Calculated properties

When an As dangling bond (backed by two Ga and one In) with O in place of the As near the interface of Al2O3 on In0.5Ga0.5As(110) (1.0 Å into the In0.5Ga0.5As from interface 2, the lower (110) face of In0.5Ga0.5As against Al2O3) is calculated with HSE06 hybrid DFT (remark: one site in one model; the defect moves or rebonds away from this site; this method missed its lab check), the A_iso(115In) of the atom with the highest spin population, q = -1 is 2155.6 MHz.

We ran HSE06 hybrid DFT on an interface-adjacent H interstitial at the coherent In₀.₅Ga₀.₅P/GaAs(001) heterointerface (5.3 Å into the In0.5Ga0.5P from interface 1, bonded to 1 P at charge +1, bonded to 1 Ga at charge -1) (remark: one site in one model; this method missed its lab check) and found that its A_iso(115In) of the atom with the highest spin population, q = 0 is 2648.2 MHz.